crystal  space group  system  functional  result  lab value
orthorhombic UO₂(OH)₂·H₂O  Pnc2, no. 30  spin polarization neglected  r2SCAN+rVV10  ρ_calc 4.74 g/cm3; atomisation energy per atom 4.87 eV/atom  UO3(H2O)2 (schoepite): density 4.83 g/cm³
Sr(OH)F  Cm  -  r2SCAN+rVV10  ρ_calc 4.19 g/cm3; formation energy ΔEcp relative to the most competing phases 54 meV/atom; atomisation energy per atom 4.82 eV/atom  -
orthorhombic SrCrO₂  Amm2, no. 38  -  r²SCAN  ρ_calc 5.02 g/cm3; atomisation energy per atom 5.24 eV/atom  -
trigonal Na₃Co₂AlO₆  P-3m1, no. 164  -  r2SCAN+U  ρ_calc 4.59 g/cm3; formation energy ΔEcp relative to the most competing phases 10 meV/atom  -
hexagonal Na₃LaO₂(O₂)  P6₃/mmc, no. 194  -  r²SCAN  ρ_calc 3.90 g/cm3; atomisation energy per atom 4.30 eV/atom  -
orthorhombic NbNCl₂  Cmcm, no. 63  -  r2SCAN+U+rVV10  ρ_calc 2.80 g/cm3  -
monoclinic TlInBrCl  P2₁/m, no. 11  -  r2SCAN+rVV10  ρ_calc 5.93 g/cm3; formation energy ΔEcp relative to the most competing phases 14 meV/atom; atomisation energy per atom 2.92 eV/atom  -
triclinic RuBr₂Cl₆  P-1, no. 2  -  r2SCAN+rVV10  ρ_calc 3.18 g/cm3; formation energy ΔEcp relative to the most competing phases 12 meV/atom; atomisation energy per atom 2.43 eV/atom  -